chalcopyrite CdSiAs2 (I-42d) (-2.25% biaxial strain in the (100) plane) was studied in TASK, where its hole eff. mass (directional harmonic avg.) equals 0.218 m₀.

orthorhombic GaHg2RbTe4 (I222) was studied in vdW-DF-cx (remark: doubtful), where its hole eff. mass (directional harmonic avg.) equals 1.104 m₀.

Within r2SCAN, orthorhombic Al3Lu2P3S3 (Pmm2) is found to have a hole eff. mass (directional harmonic avg.) of 1.302 m₀.

rock-salt FNa (Fm-3m) (biaxial ε_∥ = +0.8%, (001) plane) was studied in TASK, where its hole eff. mass (directional harmonic avg.) equals 3.054 m₀.

Within LDA, tetragonal Ba3PbS4 (P4/mmm) is found to have a hole eff. mass (directional harmonic avg.) of 0.321 m₀.

Within r2SCAN+D3(BJ), triclinic C9H5N (P-1) (at 0.5 GPa) is found to have a hole eff. mass (directional harmonic avg.) of 2.841 m₀.

triclinic CaO10SrTi4 (P1) (biaxial ε_∥ = -1%, (100) plane) was studied in WC (remark: doubtful), where its hole eff. mass (directional harmonic avg.) equals 4.126 m₀.

Within SCAN+rVV10, rhombohedral C3H12BN (R3m) (remark: doubtful) is found to have a hole eff. mass (directional harmonic avg.) of 3.151 m₀.

rhombohedral As3C3I3 (R-3c) (at 3 GPa) was studied in LDA, where its hole eff. mass (directional harmonic avg.) equals 0.637 m₀.

Within PBEsol, monoclinic AlGa2Sb3 (Cm) (remark: doubtful: the gap is so narrow that the bands may be inverted) is found to have a hole eff. mass (directional harmonic avg.) of 0.053 m₀.

Within LDA, a nanosheet of I2Pb (-0.5% equibiaxial in-plane strain) is found to have a hole eff. mass (directional harmonic avg.) of 0.907 m₀.

monoclinic C10H6O6 (C2/c) (at 3 GPa) was studied in r2SCAN+rVV10, where its hole eff. mass (directional harmonic avg.) equals 1.871 m₀.